Simulation summary

Formula	Case	Theory	Remark	a_iso(¹¹B) [MHz]	¹¹B anisotropic hyperfine constant b (A∥ = a + 2b) [MHz]
cubic BN	magnesium-carbon pair (Mg_B–C_N), charge +1, spin 1/2, about C1 symmetry, nucleus: B with 4 N at 1.53 to 1.56 Å, 1.53 Å from the atom with the most spin, mean of 2 alike	hybrid DFT (HSE06)	probably depends on the cell's size; in a test radical the isotropic part was over 25% off the all-electron value	-15.8	1.76